compound; symmetry; case; method; remark; substitution energy [eV]
ordered BaZr₀.₅Ti₀.₅O₃; Fm3̄m; Ti-site Ni, 1 in 4; DFT-PBEsol; -; 8.35
TiNbCuAl₅; P4/mmm; Nb-site Hf, 1 in 4; DFT-PBEsol; -; 0.14
Ga2NbSbO8; Cm; Sn substituting for Ga (site 2 of 2), 1 in 8; PET-OMat-S (machine-learned potential); -; 0.72
Mg2TiSiO6; R3; In substituting for Ti, 1 in 4; DFT-PBEsol; doubtful; 6.99
hexagonal GaP; -; Ga-site Cd, under -0.75% of biaxial strain in the (0001) plane, 1 in 18; PET-OMAD-S+D3(BJ) (machine-learned potential); -; 1.44
luzonite-type In₀.₂₅Ga₀.₇₅As; -; Ga-site Sn, 1 in 12; SevenNet-0 (machine-learned potential); -; 0.62
rock-salt CdO; -; O-site F, 1 in 16; DFT-PBEsol; -; -1.20
In₃Ga₃As₄Sb₂; P3m1; Sb-site Ge (next to 4 Ga), 1 in 6; PET-OMat-S (machine-learned potential); -; 0.31
InGaAl₄As₆; P2; As-site Sn (next to 4 Al), 1 in 12; DFT-PBEsol; -; 2.04
C11b WSi₂; -; W-site Ta, under -0.5% of biaxial strain in the (001) plane, 1 in 9; PW91; doubtful: it includes the strain energy of another functional's geometry; -0.19
ordered W₀.₅Mo₀.₅STe; P6̄m2; Mo-site Ta, 1 in 4; optB88-vdW; -; -1.61
In2AlP2Sb; I-4m2; Pb substituting for In, 1 in 10; PET-OMat-S (machine-learned potential); -; 1.02
InGaN2; P3m1; P substituting for N (site 2 of 6), 1 in 18; DFT-PBE; -; 1.56
Ga₅AlAs₆; P3m1; Ga-site In (site 3 of 5), 1 in 15; vdW-DF; doubtful: it includes the strain energy of another functional's geometry; 0.35
Cu2AlGaO4; P-3m1; Zn substituting for Cu, 1 in 8; DFT-r2SCAN; doubtful: it includes the strain energy of another functional's geometry; 0.74
GaAl5As6; Cm; Si substituting for As (site 2 of 6), 1 in 18; MACE-MPA-0 (machine-learned potential); -; 1.59
Al₆P₂NAs₃; P31m; Al-site Sn (site 1 of 3), 1 in 18; MACE-MPA-0+D3(BJ) (machine-learned potential); -; 1.24
Li4Au2GaPb; R3m; In substituting for Pb, 1 in 4; RPBE+D3; doubtful: it includes the strain energy of another functional's geometry; -0.53
Ge₂SbAuTe₅; P3m1; Sb-site Cd, 1 in 4; SevenNet-l3i5 (machine-learned potential); doubtful: it includes the strain energy of another functional's geometry; -0.40
Ga₂NP; P3m1; N-site S (site 1 of 2), 1 in 8; DFT (LDA); doubtful: it includes the strain energy of another functional's geometry; -0.38
ordered MoS₀.₇₅SeTe₀.₂₅; Pm; Se-site P (site 4 of 4), 1 in 8; PBE+D3(BJ); -; 1.16
wurtzite InN; P63mc; Mg substituting for In, 1 in 18; DFT (LDA); doubtful: it includes the strain energy of another functional's geometry; 0.03
ordered In₀.₅Ga₀.₅AlO₃; R3; Ga-site Si, 1 in 4; DFT-PBE; -; 0.12
Ti₄C₃N; Pm3̄m; N-site O, 1 in 4; DFT-PBEsol; -; -1.95
GeBi2Sb2Te7; P3m1; Pb substituting for Bi (site 1 of 2), 1 in 6; rev-vdW-DF2; -; 0.11
FeCo₃; P4/mmm; Co-site Ni (next to 12 Co), 1 in 24; MACE-MPA-0 (machine-learned potential); doubtful: it relaxed to a cell whose proportions differ from the given one's by over 8%; -0.05
cubic SrTiO₃; -; Ti-site Fe, 1 in 8; DFT-PBEsol; doubtful: the run may have ended in a false, metastable or unconverged electronic or spin state; 6.35
ordered Hf₁.₅Ti₀.₅AlC; P3m1; Ti-site Nb, 1 in 4; DFT-r2SCAN; -; 0.12
ScIn₂AlO₆; R3; Sc-site Sn, 1 in 4; DFT (LDA); doubtful: it includes the strain energy of another functional's geometry; 6.46
CuGaTe₂; R3̄m; Cu-site Ag, 1 in 7; SevenNet-l3i5 (machine-learned potential); -; -0.07
Pt2S3Te; P3m1; N substituting for S (site 2 of 3), 1 in 12; vdW-DF-C09; doubtful: it includes the strain energy of another functional's geometry; 3.16
ThGeTe; I4/mmm; Cl substituting for Te, 1 in 10; PET-MAD-S 1.6 (machine-learned potential); -; -0.58